adsorbate-free Al (111) facet, surface Al atom (bonded to 7 Al, and to F of the adsorbate; 0.3 Å above the adsorbate-free surface's top heavy atom) beside intact adsorbed WF6, areal coverage of 0.91 per square nanometer / RPBE ΔSCF on r2SCAN+rVV10 geometries (remark: its lab check passed, but had no case like this; partly dissociated, with a bond stretched by over 18%; at best metastable, as a reacted form is lower) / Al 2p3/2 BE (vs. E<sub>F</sub>, one-point calibration to experiment): 73.24 eV / XPS chemical shift of Al 2p3/2 from the substrate component: 0.60 eV